Simulation summary

monoclinic P21/c Hf0.25Zr0.75O2 with 6.25% cation-site Y doping and 1.56% of O sites vacant for charge compensation, σ = 0, single SQS configuration, Zr23Hf7Y2O63 | DFT-LDA (remark: not checked against measurements) | computed band gap (counting any defect levels): 3.6 eV
Zn-Ti co-doped wurtzite GaN with 16.7% Zn and 16.7% Ti on the cation sites, biaxially strained (+2%) (0001) film, single Ga32Zn8Ti8N48 SQS, coherent polarization reversal through the layered hexagonal phase | HSE06 on r2SCAN+rVV10 geometries | computed band gap (at the transition state): 2.2 eV